DFT results

According to rev-vdW-DF2, WO2F2 in Pmc21 (remark: doubtful) has a longest distance from W to its first shell of neighbours of 2.116 Å.
According to GGA-PBEsol, Ru2Ga in P63/mmc has a formation energy of 0.06 eV per atom.